DFT results

## La2Au3Zn3Sb2 (P-4m2)
r²SCAN results
E_f: -0.62 eV per atom

## MnRhAs (P4/nmm)
r²SCAN results
E_f: -0.35 eV per atom